Simulation summary

| compound | symmetry | functional | unscreened Drude plasma frequency ħω_p [eV] | smallest principal Drude plasma energy ħω_p [eV] | lowest plasmon frequency [eV] | solar absorptance at zero transmittance [%] | visible light transmittance of a 10 nm film [%] | width of the photon-energy range with hyperbolic dispersion [eV] |
|---|---|---|---|---|---|---|---|---|
| tetragonal Pd12Y3Ca | P4/mmm | DFT (r2SCAN) | 4.25 | 4.13 | 9.34 | 51 | 23 | 0.00 |